Calculated properties

* KLiPuSe₃ in Cmcm: r2SCAN+rVV10 shifted to the HSE06 gap calculated energy difference ΔE (absorption onset minus band gap) 0.57 eV, direct absorption edge (α = 10 μm⁻¹) 1.65 eV, direct-transition absorption coefficient α(589 nm) 20 per μm, ideal solar conversion efficiency of a 0.5 micron thick PV cell without phonon-assisted absorption 17.9 %